[HSE06 hybrid DFT] SrPd3Ga (P4/nmm): theoretical energy gap = 0.00 eV
[r2SCAN meta-GGA] orthorhombic AgNbRb2S4 (Fddd), (100)-oriented surface, 5.8 Å thin film: EA = 3.47 eV